Ba2NiReO6 (space group Fm-3m), (100) surface, ending in half a plane of Ba over O
functional: r2SCAN
isotropic surface stress f (tensile positive): 2.5 N/m